Calculated properties

With r2SCAN+rVV10, we obtain for hexagonal BN(0001) on GeS(100) a work of separation of 0.353 J/m2, a shortest interatomic distance across the interface of 3.36 Å and an interface dipole barrier of -0.279 eV.

Calculations on trigonal SiO2(10-10) on tetragonal ZrO2(100) with r2SCAN+rVV10 yield a work of separation of 2.43 J/m2, a shortest interatomic distance across the interface of 1.61 Å and an interface dipole barrier of 2.10 eV.

Calculations on Fm-3m NaCl(100) on Fm-3m BaF2(111) with r2SCAN+rVV10 yield a work of separation of 0.429 J/m2, a shortest interatomic distance across the interface of 2.26 Å and an interface dipole barrier of 0.465 eV.

With r2SCAN+rVV10, we obtain for P4/nbm BaAl2Te4(100) on R-3c TeO3(11-20) a work of separation of 2.36 J/m2, a shortest interatomic distance across the interface of 1.71 Å and an interface dipole barrier of -1.05 eV.